First-principles data

tetragonal Mg$_5$Zn$_4$Al$_4$ in No. 87, (101) facet, 7.6 Å thick film / r2SCAN / mean nearest-neighbor separation 2.633 Å / distance between the top and bottom atomic planes of the slab 5.930 Å / min. internuclear distance 2.545 Å
monoclinic Pt$_3$S$_2$Se$_2$Te$_2$ in No. 12 / r2SCAN+rVV10 / D(E) averaged from about 0.4 eV below to about 0.4 eV above E$_F$ 0.228 states/eV per atom
As8Te3 in C2/m, neutral As vacancy (site 3 of 4), 33-atom cell / HSE03 / D(E) averaged from about 0.4 eV below to about 0.4 eV above E$_F$ 0.291 states/eV per atom
AsO$_2$, Se replacing O (Se$_{\mathrm{O}}$) (site 1 of 3) in a sheet, on 1 of 16 sublattice sites / r2SCAN (remark: doubtful) / ionisation energy 7.77 eV
trigonal Cs$_2$ScCoBr$_6$ in No. 164 / LDA / largest local spin magnetic moment μ$_{spin}$ 1.944 μB
cubic MoMnIrSi in No. 216 / r2SCAN (remark: doubtful) / lattice parameter a 5.993 Å / crystallographic density D$_x$ 11.45 g cm⁻³ / mean nearest-neighbor separation 2.595 Å / min. internuclear distance 2.595 Å
trigonal InB$_3$N$_4$ in No. 156, neutral vacancy on the N sublattice (V$_{\mathrm{N}}$) (site 1 of 4), pure-element reservoirs, 32-atom supercell / r2SCAN / formation energy E$_f$ -1.76 eV
orthorhombic Ca$_2$TiO$_4$ in No. 70 / rSCAN / theoretical largest energy gap near the Fermi level 4.201 eV / theoretical gap between the highest occupied and lowest unoccupied levels 4.201 eV
BaY2Ag3 in P4/mmm, (110) surface, 10.5 Å film / HSE06 / theoretical electronic band gap 0.00 eV
TaW2Mo in Imm2, (010) surface, 4.5 Å film / r2SCAN+SOC / vacuum work function 4.59 eV
orthorhombic TiCo in No. 62, (010) facet, 8.1 Å thick film / PBEsol (remark: doubtful: this method may have relaxed the cell to another structure than the given one) / D(E) averaged from about 0.2 eV below to about 0.2 eV above E$_F$ 1.084 states/eV per atom
rhombohedral double perovskite Ba$_2$BiTaO$_6$ / HSE06 / lattice parameter a 6.082 Å / c-axis lattice parameter 14.70 Å
tetragonal Ba$_2$AgZn$_7$ in No. 115, Au replacing Zn (Au$_{\mathrm{Zn}}$) (site 3 of 5), on 1 of 28 sublattice sites / r2SCAN+D4 (remark: doubtful: it includes the strain energy of another functional's geometry) / substitutional energy -0.77 eV
monoclinic HfZr$_5$N$_5$ in No. 12 / PBEsol (remark: without LO-TO splitting) / top zone-centre optical mode 546 cm⁻¹
rhombohedral LiTl$_2$TiCl$_6$ in No. 148, neutral vacancy on the Tl sublattice (V$_{\mathrm{Tl}}$), 40-atom supercell / r2SCAN / mean outward relaxation of the nearest neighbours around the defect 0.052 Å / maximum host-atom displacement 0.090 Å
tetragonal CeNiGa$_6$ in No. 123, neutral antisite Ni on the Ga sublattice (Ni$_{\mathrm{Ga}}$) (next to 5 Ga), pure-element reservoirs, 32-atom supercell / PBEsol / formation energy E$_f$ -0.76 eV
monoclinic Ca$_2$PtGe$_2$ in No. 12 / HISS / D(E) averaged from about 0.4 eV below to about 0.4 eV above E$_F$ 0.300 states/eV per atom
Sc3RhIn3Sn2 in P-62m, (10-10) surface, 12.7 Å film / HSE06 / vacuum work function 3.79 eV
In4GaP4As in Imm2 / r2SCAN (remark: doubtful: it includes the strain energy of another functional's geometry) / ΔE$_f$ -0.38 eV atom⁻¹
hexagonal TiFeAs in No. 189 / r2SCAN / volume per atom 13.3 A^3/atom
rhombohedral SnPS$_3$ in No. 148, two-dimensional crystal, 1 layer thick / LDA / theoretical electronic band gap 1.60 eV
tetragonal Ba$_4$LaO$_5$ in No. 79, (100) facet, 17.1 Å thick film / HSE06 / theoretical electronic band gap 0.00 eV
CrIrGa2 in Fm-3m, Al substituting for Ga, 1 in 16 / r2SCAN+rVV10 / D(E) averaged from about 0.4 eV below to about 0.4 eV above E$_F$ 0.373 states/eV per atom / DOS spin polarization near E$_F$ 55.49 % / total magnetization of the cell 26.53 μB / largest local spin magnetic moment μ$_{spin}$ 3.372 μB
orthorhombic TaVCuPtPd$_{12}$ in No. 71 / r2SCAN / ΔE$_f$ -0.25 eV atom⁻¹
tetragonal TiPd$_9$Te$_2$ in No. 123, neutral antisite Ti on the Te sublattice (Ti$_{\mathrm{Te}}$), 24-atom supercell / r2SCAN / D(E) averaged from about 0.4 eV below to about 0.4 eV above E$_F$ 0.618 states/eV per atom
orthorhombic Zr$_2$Co$_2$Al in No. 71, (100) facet, 8.0 Å thick film / HSE12s / D(E) averaged from about 0.2 eV below to about 0.2 eV above E$_F$ 0.601 states/eV per atom
NaSnF2Cl in P21/m, (010) surface, 9.9 Å film / PBEsol / surface energy 0.22 J/m2
CuGeSiP3 in Cm / r2SCAN / min. internuclear distance 2.212 Å
orthorhombic Ga$_2$Al$_3$As$_4$Sb in No. 44, neutral vacancy on the Al sublattice (V$_{\mathrm{Al}}$) (site 3 of 3), pure-element reservoirs, 30-atom supercell / r2SCAN+D4 (remark: doubtful: it includes the strain energy of another functional's geometry) / formation energy E$_f$ 4.48 eV
tetragonal MgNiSi in No. 139, Ge replacing Si (Ge$_{\mathrm{Si}}$), on 1 of 10 sublattice sites / PBEsol / D(E) averaged from about 0.4 eV below to about 0.4 eV above E$_F$ 0.511 states/eV per atom
monoclinic Sc$_3$Fe$_7$Ga$_2$ in No. 12, neutral vacancy on the Sc sublattice (V$_{\mathrm{Sc}}$) (20-fold site), 36-atom supercell / PBEsol+DMFT / maximum PM-phase persistent d-shell moment 1.357 μB / largest equal-time local magnetic moment of any d shell 2.171 μB
tetragonal Ba$_2$CaCr$_2$O$_6$ in No. 139 / r2SCAN+rVV10 / largest local spin magnetic moment μ$_{spin}$ 2.451 μB